DFT results

Within r²SCAN+rVV10, C10H22Cl2CuN2 [C2, No. 5] is found to have a N 2p electron count per atom (filled states) of 3.2, a centroid of the occupied N 2p PDOS (E_VBM = 0) of -5.30 eV, a H 1s electron count per atom (filled states) of 0.7, a centroid of the occupied H 1s PDOS (E_VBM = 0) of -5.41 eV, a Cu 3d electron count per atom (filled states) of 9.4 and a centroid of the occupied Cu 3d PDOS (E_VBM = 0) of -2.41 eV.
Within r2SCAN, Mg2ZrPd3 intermetallic [P4/mmm, No. 123] is found to have a Zr 4d electron count per atom (filled states) of 3.0, a normalized first moment of the occupied Zr 4d projected density of states about EF of -2.22 eV, a Pd 4d electron count per atom (filled states) of 9.5 and a normalized first moment of the occupied Pd 4d projected density of states about EF of -3.43 eV.